We ran HSE06 on CaSc₇V₇O₂₈(SO₄) (space group Cm, no. 8) and found that its E_form is -2.9 eV per atom.

We ran r²SCAN on Li₉Ti₂₀N₃₀ (space group C2, no. 5) and found that its shear modulus G is 138 GPa and its Young's modulus E is 335 GPa.

We ran r2SCAN+rVV10 on a neutral Ba vacancy in Ba5BeB2N6 (space group I4/mmm) (Ba-rich) and found that its ΔEf is 3.0 eV.

We ran r²SCAN on PdPt₃Pb₄ (space group P3̄m1, no. 164) and found that its total magnetic moment per atom is 0.0 Bohr magnetons per atom.

We ran r²SCAN on PrCo₂P₂ (space group I4/mmm, no. 139) and found that its V/N is 15 Å3/atom.

When a (010)-oriented surface of ScTa₂C₃ (space group Immm, no. 71) (slab: large) is calculated with RPBE, the O adsorption energy (RPBE) is -0.01 eV, the energy of adsorption of OH (GGA-RPBE) is -0.17 eV and the ΔE(*O) − ΔE(*OH) (GGA-RPBE) is 0.16 eV.

When a (101̄0)-oriented surface of AlZr₃N₂ (space group P6₃/mmc, no. 194) is calculated with r²SCAN, the workfunction is 3.3 eV.

We ran r²SCAN on Ca₂Ni₉B (space group P6/mmm, no. 191) and found that its lowest Drude plasma frequency in any crystal direction is 2.40 eV, its max. eigenvalue of the ωp tensor is 3.09 eV, its ħω_p,a is 3.09 eV, its ħω_p,b is 3.09 eV, its plasma frequency for light polarized along c is 2.40 eV and its √⟨v_F²⟩ is 2.52 10⁵ m/s.

When CsAlO(TeO₃) (space group Pna2₁, no. 33) is calculated with r²SCAN, the bulk modulus B is 13 GPa.

We ran HSE06 on Ag2MgGeO4 (space group Pc) and found that its computed band gap is 2.2 eV.

We ran r²SCAN on the (100) surface of Cs3InO3 (space group P21/c) (remark: on (100), with the saddle 0.15 eV below the gas) and found that its kinetic barrier to dissociative adsorption of H₂ gas with the r2SCAN meta-GGA is 0 eV.

We ran r2SCAN+rVV10 on Cu₄Sc₃Te₆ (space group C2/m, no. 12) and found that its total magnetic moment per atom is 0.0 Bohr magnetons per atom.

We ran r2SCAN+U+rVV10 on a (010)-oriented surface of TiVO₄(OH) (space group Pnma, no. 62) and found that its ionisation energy is 8.1 eV.

We ran r²SCAN on GeTa₄O₁₂ (space group I4̄, no. 82) and found that its V/N is 13 Å3/atom.

When Ca on La's site in LaIrO3 (space group Pnma) is calculated with derived from HSE06, and from the study of a defect (r2SCAN, against HSE06's band edges, with one trapped carrier's self-interaction removed), the distance from the dopant's acceptor transition level to the nearer of the VBM and CBM is 0.19 eV.

When the (041) surface of HfTi2Al (space group Cmcm) is calculated with r²SCAN, the workfunction is 4.1 eV.

When a (111)-oriented surface of Li₂MgNi (space group F4̄3m, no. 216) (ISPIN = 1) is calculated with r²SCAN, the specific surface energy is 0.8 J m-2.

When Rb₅YBi₄Te₂Se₈ (space group R3̄m, no. 166) is calculated with r2SCAN+rVV10, the total magnetic moment per atom is 0.0 Bohr magnetons per atom.

When a (012)-oriented surface of bismuth iron oxide (BiFeO₃) (space group Pcca, no. 54) is calculated with r2SCAN+U, the specific surface energy is 0.7 J m-2.

When Li3Pr3W2O12 (space group Ia-3d) is calculated with HSE06 (remark: 4f levels left out), the computed direct gap Eg^dir is 4.75 eV.

When Ca2AuAs (space group P21/m) is calculated with r²SCAN, the ρ_calc is 5.92 g/cc, the energy relative to competing phases is 5 meV/atom and the E_coh per atom is 3.76 eV per atom.

We ran r²SCAN on a (210)-oriented surface of Zn₂PtO₄ (space group P4₁22, no. 91) and found that its specific surface energy is 1.6 J m-2.

When HfNbMoN₃ (space group R3, no. 146) is calculated with r²SCAN, the shear modulus G is 228 GPa and the Young's modulus E is 554 GPa.

We ran r2SCAN+rVV10 on ScNbBi₂ (space group Pmma, no. 51) and found that its E_form is -0.3 eV per atom.